DFT results

Q: What does r²SCAN give for interstitial Ti in monoclinic HfO2 (P21/c) (in its lowest form at each charge) (remark: the spin is unsure; not checked against measurements)?
A: The relaxation volume in charge state +2 with the Fermi level at the valence band maximum is 5.9 Å³, the relaxation volume ΔV_rel of the +2 charge state, Fermi energy at the conduction band edge is 7.7 Å³, the slope of defect formation energy vs. (001) biaxial tensile strain, charge state +2, Fermi level at VBM is -118 meV/% and the strain sensitivity of the charged-state formation energy at the VBM, q = +2, uniaxial tensile stress along [100], signed per unit tensile strain is 58 meV/%.

Task: estimate the RPBE on rescaled r2SCAN geometries result for a self-supporting film (orientation (11-20), thickness 0.65 nm) of palladium silicide (Pd2Si) (P-62m) (10 atomic layers, unlike faces with the top one Pd-terminated and cut 0.44 Å above the next Pd layer) (remark: this method missed its lab check on elements' work functions).
Answer: average work function of the top and bottom surfaces 4.39 eV

Q: What does r2SCAN+rVV10 give for MoCl5 adsorbed on Ru(0001) at full monolayer H* coverage on fcc sites (1.01 nm² cell) (remark: crowded by its periodic images; the adsorbed molecule is an ion)?
A: The adsorption-induced dipole moment per cell, positive if its positive end points away from the surface is -0.62 e Å, the Φ(with adsorbate) − Φ(without adsorbate) is 1.12 eV, the ΔZPE for adsorption is 0.00 eV and the harmonic ΔS of adsorption at 250 °C and 1 bar is -169 J/(mol K).

Q: What does RPBE//r2SCAN+rVV10 give for the etch step (*O)3Si(SH) + HCl(g) → (*O)3SiCl + H2S(g) (HCl replacing SH) on low-cristobalite SiO2(101) carrying 4.9 single silanol (≡Si–OH) sites per nm² (1.63 nm² cell) (remark: r2SCAN+rVV10 missed its lab check on barriers; a higher saddle may lie on the way; a lower path may exist; the saddle covers only a later part of the step; the saddle covers only part of the step)?
A: The transition-state energy relative to the adsorbed products is 1.76 eV.

Q: What does GGA-PBEsol give for the band of the umbrella of GeH3 bonded to Ge (one mode per cell) at the reacting site before the step GeH3* → GeH* + H2(g) (at two bonded surface atoms (Ge-GeH3 and Ge-H)) on otherwise hydrogen-covered silicon (110) face (1.3 nm² cell) (remark: not checked against measurements)?
A: The per-cell infrared absorption intensity for light polarized normal to the surface is 76 km/mol.

Q: What does HSE06 give for oxygen vacancy near the a-HfO2/a-InGaZn4O7 interface (2.9 Å into the amorphous InGaZn4O7 from interface 2, at a site bonded to 1 Ga + 3 Zn) (remark: one site in one model)?
A: The integrated spin density in charge state +1 is 1 μB, the smallest Zn-Zn interatomic distance across the vacant site (charge state +1) is 2.94 angstrom and the highest Hirshfeld atomic spin density, on Zn, q = +1 is 0.29 μB.

Task: estimate the optB88-vdW//rev-vdW-DF2 result for the reaction Me-amd* + O* → CH3NC(CH3)NCH2* + OH* on Ir(111) (Me-amd: N,N'-dimethylacetamidinate) (remark: not checked against measurements).
Answer: ΔEr (each adsorbed species calculated separately) 0.00 eV

Task: estimate the scalar-relativistic r2SCAN result for an isolated system of one neutral germanium atom and one neutral barium atom (lowest electronic state found, spin-unrestricted).
Answer: N↑ − N↓ at 0.8 Å separation 0.00, N↑ − N↓ at 0.9 Å separation 0.00, N↑ − N↓ at 1 Å separation 0.00, N↑ − N↓ at 1.1 Å separation 0.00, N↑ − N↓ at 1.2 Å separation 0.00 and N↑ − N↓ at 1.3 Å separation 0.00

Q: What does CCSD(T)//ωB97X-D3(BJ) give for the gas-phase dissociative electron attachment e⁻ + SnMe(OH) → Sn(OH)⁻ + CH3 (remark: not checked against measurements)?
A: The thermochemical reaction threshold ΔE(0 K) is 1.60 eV.

Task: estimate the DD-RSH-CAM result for Ni_Zr in tetragonal zirconium dioxide.
Answer: Ni–O nearest-neighbour bond length for charge +6 1.84 angstrom, Δr(Ni) from the lattice site, q = +6 0.59 angstrom, Ni–O nearest-neighbour bond length for charge +5 1.88 angstrom, Δr(Ni) from the lattice site, q = +5 0.56 angstrom, Ni–O nearest-neighbour bond length for charge +3 1.88 angstrom and Δr(Ni) from the lattice site, q = +3 0.42 angstrom

Q: What does rev-vdW-DF2 give for the reaction Ti(N(CH3)2)3Cp(g) + 2 Al(CH3)2Cl(g) + 15/2 H2(g) → TiAl(s) + Al(CH3)Cl2(g) + 3 HCN(g) + 11 CH4(g) (remark: this method missed its lab check, putting depositions too far uphill)?
A: The ΔE_elec of reaction is -2.38 eV, the free energy change of the reaction at 200 °C, 1 bar of each gas is -5.07 eV, the free energy change of the reaction at 300 °C, 1 bar of each gas is -5.76 eV and the free energy change of the reaction at 400 °C, 1 bar of each gas is -6.40 eV.

Q: What does r2SCAN on a learned potential's geometries give for an excess oxygen atom in a-Ta4N5 (mean over cells) (remark: a learned potential made the glass; too high, as those sites weren't relaxed in DFT)?
A: The median energy of its other sites above the most stable is 3.36 eV.

Task: estimate the LDA result for wurtzite Al0.75Sc0.25N with La on 16.7% of the cation sites ((0001) film at 0% biaxial strain, one quasi-random Al28Sc12La8N48 cell) (remark: the same calculation in r2SCAN+rVV10 missed its lab check).
Answer: high-frequency dielectric constant perpendicular to the c axis 6.24 and optical dielectric constant along the c-axis 6.36

Task: estimate the ωB97M-V/SMD//B3LYP-D4 result for the aqueous cleavage of the Si-N bond of SiF3-N(SiH3)2 (a cluster model of silicon nitride) by F⁻ (3 further explicit waters, etchant at 1 mol/L, associative path) (remark: this method missed its lab check; the change with temperature is unreliable; ωB97M-V's Si-N barriers are far below those from measured etch rates).
Answer: activation free energy at 80 °C (largest rise from the reactants or any earlier minimum) 63.9 kJ mol⁻¹ and log10 of the per-bond transition state theory rate in s⁻¹ at 80 °C in 1 M etchant 3.4

Q: What does r2SCAN (VASP) give for Pb on Si's site at the single Shockley stacking fault (3,1) on (0001) in SiC (P63mc) (4H polytype, Zhdanov numbers counted towards the Si face, charge 0, relative to its hexagonal site in the bulk) (remark: not checked against measurements)?
A: The E_site (cubic stacking, 0.9 Å from the fault midplane toward the anion face) is 0.056 eV, the site energy at 1.6 Å from the fault center toward the cation face (hexagonal stacking) is 0.001 eV, the E_site (cubic stacking, 3.5 Å from the fault midplane toward the anion face) is 0.084 eV, the site energy at 4.1 Å from the fault center toward the cation face (hexagonal stacking) is 0.028 eV and the E_site (cubic stacking, 13.5 Å from the fault midplane toward the anion face) is 0.092 eV.

Task: estimate the BEEF-vdW on rescaled rev-vdW-DF2 geometries result for subsurface interstitial S under the Al/Ir-terminated IrAl(110) surface (2.0 S atoms/nm², most stable site 2.15 to 4.3 Å deep) (remark: the same calculation in rev-vdW-DF2 missed its lab check on pure metals; a whole plane shifted sideways, so it may depend on the slab's size).
Answer: E_abs (S reference: H2S(g) − H2(g), exothermic if < 0) 5.40 eV and energy with respect to surface-adsorbed S 6.79 eV

Q: What does HSE06 give for missing O atom with 2 H atoms added, near the boundary of amorphous SiO2 on amorphous InGaZnO4 (5.6 Å into the amorphous SiO2 from interface 1) (remark: one site in one model; a metastable level; the passivant doesn't stay bonded at the defect; this method missed its lab check)?
A: The E(+3/+2) − EV, with EV of amorphous InGaZnO4 is 0.99 eV.

Q: What does RPBE on rescaled r2SCAN geometries give for interstitial H in RuSi (Pm-3m) (under 1 bar of H2, if no compound forms) (remark: not checked against measurements)?
A: The log₁₀ ceq (dissolved H atoms per host atom, T = 100 °C) is -28.2, the log₁₀ ceq (dissolved H atoms per host atom, T = 400 °C) is -16.9 and the log₁₀ ceq (dissolved H atoms per host atom, T = 800 °C) is -11.6.

Task: estimate the ωB97M-V//ωB97X-D3(BJ) result for the gas-phase dissociation WOCl4(NHMe2)⁺ (in loosely held pieces) → WCl4(NHMe2) + O⁺ (remark: not checked against measurements).
Answer: reaction energy for dissociation at 0 K 10.47 eV

Task: estimate the rev-vdW-DF2 result for the band of the bend of OH bonded to two Al and Mo (the 3rd highest in wavenumber of 4 such; one mode per cell) at the reacting site after the step O-H* + MoOCl4 → O-MoOCl3* + HCl on surface-hydroxylated α-Al2O3(0001) with bridge-bonded OH at an areal density of 15.3 nm⁻² (1.4 nm² cell) (remark: such values missed their lab check in r2SCAN+rVV10; the product may have lower forms).
Answer: ω_harm 861 cm^-1

Q: What does transition-state theory on r2SCAN+rVV10 give for the reaction Ru(tmm)(CO)3 → Ru(tmm)(CO)2* + CO (Ru(tmm)(CO)3 = tricarbonyl(trimethylenemethane)ruthenium) at a full inhibitor layer of 3-hexyne (bound by hexyne + H* → C6H11*; 2.7 per nm²) on amorphous MoO3 with 4.1 OH/nm² (model of the native oxide on Mo) (1.46 nm² cell, gas at 10 Pa) (remark: not checked against measurements; an unconfirmed saddle; one patch of a glass that a learned potential made; with estimated vibrations)?
A: The Arrhenius Ea of the reaction from the adsorbed state at 250 °C is 1.90 eV, the log₁₀ of the Arrhenius prefactor for the surface reaction starting from the adsorbed state, in s⁻¹, at 250 °C is 13.5, the log10 of the first-order rate constant for reaction of the adsorbed species, in s⁻¹, at 250 °C is -4.8, the log10 of the rate constant of the reverse reaction in s⁻¹ at 250 °C is 10.5 and the base-10 logarithm of the reactive sticking coefficient, 250 °C is -18.3.

Q: What does CCSD(T)//ωB97X-D3(BJ) give for dissociative electron attachment to gas-phase SiFI yielding SiI⁻ + F (remark: not checked against measurements)?
A: The thermochemical reaction threshold ΔE(0 K) is 4.60 eV.

Q: What does PBE0-D3(BJ) give for the gas-phase reaction AsH2Et → AsH3 + C2H4 (remark: not checked against measurements)?
A: The reaction enthalpy ΔHr at T = 298 K is 112.1 kJ mol⁻¹ and the reaction entropy at a temperature of 298 K and a pressure of 1 bar is 139 J/(mol K).

Task: estimate the HSE06 on r2SCAN geometries result for an In atom (bonded to 5 O; to 4 O without the defect; 3.27 Å from the defect) at an O vacancy holding one H (charge +1; as H on metal; the missing O was bonded to 1 In, 1 Ga and 1 Zn; nearest metals Ga at 1.5 Å, Zn at 2.4 Å, In at 3.3 Å, Zn at 3.4 Å and Zn at 3.4 Å) in a-InGaZnO4 (low density, 5.24 g/cc) (remark: such values missed their lab check, which had only other elements; a learned potential made the glass).
Answer: ¹¹⁵In quadrupolar coupling constant C_Q 276 MHz